CH3CH(CH3)O ligand detachment from Ti(CH3CH(CH3)O)(NH2)* to give Ti(NH2)* and CH3CH(CH3)O* on the N/Ti termination of TiN(100) by harmonic transition-state theory on rev-vdW-DF2 (remark: this method missed its lab check on barriers; the saddle has no imaginary mode on a rigid slab) -> log₁₀ of the forward rate constant k_f (s⁻¹) at 200 °C -11.1, log₁₀ of the forward rate constant k_f (s⁻¹) at 300 °C -7.0, log₁₀ of the forward rate constant k_f (s⁻¹) at 400 °C -4.2, log10 of the site-normalized backward rate constant in s⁻¹ at unit coverages, 300 °C 8.3